DFT results

compound & symmetry & method & ΔEf [eV/atom] \\
\hline
MnSb2O6 & P-31m & r²SCAN+U & -1.76 \\
MoGaGe & Fdd2 & DFT-r2SCAN & -0.13 \\
orthorhombic RhNbGe & Pnma, no. 62 & DFT-r2SCAN & -0.67 \\
Mn5Si3-type Y5Si3 & - & DFT-r2SCAN & -0.78 \\
orthorhombic GaAgSiSe4 & P2221, no. 17 & DFT-r2SCAN & -0.53 \\
NaLiZnS2 & P3m1 & DFT-r2SCAN & -1.26 \\
orthorhombic Mo5TiP2 & I222, no. 23 & DFT-r2SCAN & -0.49 \\
hexagonal MoTaIn2S4 & P-6m2, no. 187 & rev-vdW-DF2 & -0.79 \\